| crystal | space group | case | theory | remark | substitution energy [eV] |
|---|---|---|---|---|---|
| Au₃Ag₇Zn | P3 | Cu replacing Au, on 1 of 9 sublattice sites | r2SCAN+D3(BJ)-ATM | doubtful: it includes the strain energy of another functional's geometry | 0.48 |
| yttrium oxyorthogermanate | C2/c | P replacing Ge, on 1 of 4 sublattice sites | LDA | doubtful: it includes the strain energy of another functional's geometry | 0.43 |
| TiCo₂Al₅ | I4/mmm | Ru replacing Co, on 1 of 8 sublattice sites | TM | doubtful: it includes the strain energy of another functional's geometry | 0.12 |
| Ta | P63/mmc | Ti substituting for Ta (16-fold site), 1 in 36 | PET-MAD-S 1.6 (machine-learned potential) | - | 0.24 |
| chalcopyrite cadmium germanium arsenide | - | Sr replacing Cd, on 1 of 8 sublattice sites | MS0 | doubtful: it includes the strain energy of another functional's geometry | -0.62 |
| Au₁₀Zn₂Bi | P-1 | Ga replacing Zn (site 1 of 2), on 1 of 4 sublattice sites | HSE06 | - | 0.03 |
| γ-MoC | P-6m2 | Li substituting for Mo, 1 in 18 | PBEsol | - | 3.97 |
| WMo2Se2Te4 | P-6m2 | V substituting for W, 1 in 4 | optB88-vdW | doubtful: it includes the strain energy of another functional's geometry | -0.60 |
| gold | Im-3m | substitutional Fe atom, on 1 of 32 sublattice sites | r2SCAN+rVV10 | doubtful: the run may have ended in a false, metastable or unconverged electronic or spin state | 0.51 |
| Hf4ZnInC2 | P-6m2 | Ge substituting for In, 1 in 4 | LDA | doubtful: it includes the strain energy of another functional's geometry | -0.36 |
| Ga₃Al₃As₂Sb₄ | Pmm2 | Si replacing As, on 1 of 8 sublattice sites | HSE06 | doubtful: it includes the strain energy of another functional's geometry | 1.82 |
| Ti₄Ta₃NbC₈ | P-1 | B replacing C (site 4 of 4), on 1 of 16 sublattice sites | r2SCAN+rVV10 | doubtful: it includes the strain energy of another functional's geometry | 0.60 |
| Bi₃Se₃O | P6₃/m | H replacing O, on 1 of 4 sublattice sites | r2SCAN | - | 3.55 |
| AuCu I | - | Pt replacing Au, on 1 of 16 sublattice sites | PBEsol | - | -0.26 |
| SnBiSe | P3m1 | Pb replacing Bi (next to 3 Bi and 3 Se), on 1 of 8 sublattice sites | r2SCAN+rVV10 | - | 0.09 |
| TiTa₂W₃ | P4/mmm | Mo replacing Ta, on 1 of 8 sublattice sites | MS-PBEl | doubtful: it includes the strain energy of another functional's geometry | -0.14 |
| skutterudite iridium triphosphide | - | Pb replacing P, on 1 of 24 sublattice sites | AM05 | - | 3.06 |
| AgAs2 | P21/c | Au substituting for Ag, 1 in 8 | r2SCAN-L | doubtful: it includes the strain energy of another functional's geometry | 0.08 |
| MnRh₂Al | Fm-3m | Co replacing Mn, on 1 of 8 sublattice sites | r2SCAN | - | 0.70 |
| RbKAuSb | P2₁/m | Cs replacing Rb, on 1 of 8 sublattice sites | LDA | doubtful: it includes the strain energy of another functional's geometry | -0.06 |
| δ-Pd2Al3 | P-3m1 | V substituting for Pd, 1 in 18 | HSE06 | - | 2.48 |
| NiBiF₅ | C2/c | Sn replacing Bi, on 1 of 4 sublattice sites | r2SCAN+rVV10 | not the ground state; doubtful: it includes the strain energy of another functional's geometry | 0.64 |
| Sr₂Pt₄Ga₃Sn | P-4m2 | Cd replacing Sn, on 1 of 4 sublattice sites | LDA | doubtful: it includes the strain energy of another functional's geometry | 0.52 |
| Ta₄ZnC₂P | P-6m2 | In replacing Zn, on 1 of 4 sublattice sites | HSE06 | doubtful: it includes the strain energy of another functional's geometry | -0.24 |
| Bi₂GeO₅ | Cm | As replacing O (site 3 of 4), on 1 of 20 sublattice sites | LDA | doubtful: it includes the strain energy of another functional's geometry | 5.16 |
| Mg₄IrZn | I4/m | Ag replacing Ir, on 1 of 10 sublattice sites | r2SCAN | doubtful | 1.19 |
| ordered Mg₀.₅Hg₀.₅O | R-3m | Ca replacing Mg, on 1 of 13 sublattice sites | r2SCAN | - | -0.59 |
| GeSiCSn | Pmc2₁ | P replacing Si, on 1 of 8 sublattice sites | r2SCAN | - | 0.88 |
| Hf₃Sn₂S₇Se₃ | P3m1 | Sb replacing Se (site 3 of 3), on 1 of 9 sublattice sites | HSE06+D3(BJ) | doubtful: it includes the strain energy of another functional's geometry | 2.03 |
| Co2B | I4/mcm | P substituting for B, 1 in 8 | LDA | - | -0.18 |
| Ta₄TiC₅ | R-3m | Si replacing C (site 2 of 3), on 1 of 20 sublattice sites | r2SCAN+SOC | doubtful: it includes the strain energy of another functional's geometry | 4.09 |
| Cu₂ZnGaTe₄ | I-42m | In replacing Zn, on 1 of 4 sublattice sites | SevenNet-0 (machine-learned potential) | - | -0.04 |